First-principles data

[r²SCAN] Ba4Bi2Te (I-42d), no spin: formation energy = -1.5 eV per atom
[r2SCAN+U] CrVBr6 (Fdd2): net magnetic moment = 0.6 μB per atom
[r²SCAN] MnCoSn (P6_3/mmc): shear modulus = 44 GPa, Young's modulus = 118 GPa
[r²SCAN] quadruple perovskite LaMn3Cr4O12: volume = 10 Å³ per atom
[r²SCAN] Ra3Pr4O9 (R3) (remark: 4f levels left out): theoretical least direct gap = 3.15 eV
[r2SCAN+U] Li3CoFeO5 (P2_1): density = 3.32 g/cm³, energy above competing phases = 92 meV/atom
[PBEsol] MnFe4Al3 (P4/mmm): formation energy = -0.3 eV per atom
[vdW-DF-cx] NbSe2 (P-6m2): net magnetic moment = 0.0 μB per atom
[r2SCAN+D4] PCl4 (Cm): density = 1.96 g/cm³, energy above competing phases = 37 meV/atom
[HSE06] Na2Ga2As2O (R3m): theoretical band gap = 1.5 eV
[r2SCAN+rVV10] MgNiBr4 (R-3m): formation energy = -1.2 eV per atom
[r²SCAN] VW4C5 (P-6m2): bulk modulus = 373 GPa